crystal  space group  system  method  remark  result  observed
ScFeGe  #139  Si-for-Ge substitution, 1 in 10  PBEsol+DMFT  -  largest long-lived d-shell local moment in the paramagnetic state 0.328 Bohr magnetons; highest instantaneous on-site magnetic moment of the d electrons 1.745 Bohr magnetons  -
Sc₄O  #221  neutral O self-interstitial, 35-atom cell  PBEsol  -  average DOS within approximately ±0.4 eV of the Fermi level 1.281 states/eV per atom  -
NiMn₂O₄  #74  neutral Ni vacancy, 28-atom cell, from the pure elements  MS1  doubtful: it includes the strain energy of another functional's geometry  defect formation energy 2.25 eV  -
rock salt ThC (001) surface  -  10.6 Å film  r²SCAN  -  average DOS within approximately ±0.2 eV of the Fermi level 0.293 states/eV per atom  -
K₂PbSnAs₂  #156  -  HSE06  -  computed min. direct gap 0.723 eV  -
tetragonal TaNi₃ (100) surface  -  3.6 Å film  PBEsol  -  surface formation energy 3.02 J m⁻²  -
wurtzite GaN  #186  Te-for-Ga substitution, 1 in 18  optB86b-vdW  -  computed max. energy gap near EF 0.952 eV; computed E_gap (HOMO-LUMO) 0.000 eV  undoped GaN (P63mc): band gap = 3.42 eV (direct)
MnGa₃  #69  -  PBEsol  -  elastic Debye temperature θD 297.7 K  -